1. Ag4Ru6O19 (I23): r²SCAN D_calc 6.01 g cm⁻³
2. Au4Ba2Sn3Zn (P-4m2, No. 115): r²SCAN D_calc 9.70 g cm⁻³
3. Sr2FeTaO6 (Fm-3m): r2SCAN+U D_calc 6.69 g cm⁻³
4. Fe3Ni2 (R-3m): r²SCAN D_calc 8.29 g cm⁻³
5. Mg6MnN5 (P6_3/mcm, No. 193): r²SCAN (remark: elastically unstable) D_calc 3.07 g cm⁻³
6. RhSc2 (I4/mcm, No. 140): r²SCAN D_calc 5.34 g cm⁻³
7. CoMg15 (P-6m2, No. 187): r²SCAN D_calc 2.04 g cm⁻³
8. Y2RuZn2 (Immm): r²SCAN (remark: elastically unstable) D_calc 6.75 g cm⁻³
9. NiPt3 (I4/mmm, No. 139): r²SCAN D_calc 18.7 g cm⁻³
10. AgBa2Mg (Cmcm, No. 63): r²SCAN D_calc 4.59 g cm⁻³
11. TaZn3Zr4 (P4/mmm, No. 123): r²SCAN (remark: elastically unstable) D_calc 8.09 g cm⁻³
12. C14H6Ag2N2O10U (P-1, No. 2): r2SCAN+rVV10 D_calc 3.51 g cm⁻³
13. AuBa2In3Pd4 (P-4m2, No. 115): r²SCAN D_calc 8.50 g cm⁻³
14. CaCuF4 (Pnc2): r²SCAN D_calc 3.99 g cm⁻³
15. Na4O9Si3Sr (R32, No. 155): r²SCAN D_calc 3.08 g cm⁻³
16. LiO5SiTa (C2/c, No. 15): r²SCAN D_calc 5.14 g cm⁻³